Simulation summary

Within ωB97X-D3(BJ), gaseous CH2(SiCl3)2⁻ (doublet, anion of: bis(trichlorosilyl)methane) is found to have a shortest silicon–chlorine bond length of 2.039 angstrom, a max. Si-Cl bond distance of 2.259 angstrom, a shortest carbon–silicon bond length of 1.824 angstrom, a max. C-Si bond distance of 1.903 angstrom and a length of the C–H bond of 1.092 angstrom.